## bare (0001) surface of α-Al$_{2}$O$_{3}$, ordered monolayer of the thiol C2H6S (R-SH → RS* + H*, R = ethyl, H* on a surface anion)
rev-vdW-DF2 results
remark: not checked against measurements; a small difference, which magnifies errors
reaction energy per added molecule (on going from 2.56 to 3.41 per nm², negative if favourable): -1.5 eV
reaction energy per added molecule (on going from 3.41 to 5.11 per nm², negative if favourable): -1.5 eV

## amorphous InGaZnO4 of low density (5.53 g/cm³), H on metal at an O vacancy holding two H (charge +2)
LAK on r2SCAN geometries results
remark: such values missed their lab check, which had only other elements; a learned potential made the glass; some sites include a lasting rearrangement of the glass
size of the quadrupole coupling C_Q of ²H (mean over 8 sites): 0.062 MHz
size of the quadrupole coupling C_Q of ²H (lowest of 8 sites): 0.031 MHz
size of the quadrupole coupling C_Q of ²H (highest of 8 sites): 0.079 MHz
scatter (1σ) of the size of the quadrupole coupling C_Q of ²H (over 8 sites): 0.016 MHz